Calculated properties

Calculations on an ordered alloy with gallium at a site fraction x = 1/16 on the copper sublattice of Cu in Fm3̄m (Cu₁₅Ga (neutral, Im-3m), loaded in tension along [110] with the transverse and shear stresses relaxed) with r²SCAN yield a distance between the Cu-Cu neighbours that the load stretches most (at 0% tensile strain) of 2.554 Å, a distance between the Cu-Cu neighbours that the load stretches most (at 1% tensile strain) of 2.580 Å, a distance between the Cu-Cu neighbours that the load stretches most (at 2.5% tensile strain) of 2.620 Å, a distance between the Cu-Cu neighbours that the load stretches most (at 5% tensile strain) of 2.687 Å, a distance between the Cu-Cu neighbours that the load stretches most (at 6.2% tensile strain) of 2.720 Å and a distance between the Cu-Cu neighbours that the load stretches most (at 6.9% tensile strain) of 2.739 Å.